C_O substitution in the W(110)/amorphous Al2O3/W(110) sandwich containing 6.2 extra O per nm², 1.2 Å from the terminating plane of the electrode at interface 1, local bonding 1 Al + 3 W, density per area 8.8×10¹³ cm⁻² / r2SCAN meta-GGA (remark: one site in one model) / length of the C atom's shortest bond, to Al 1.91 Å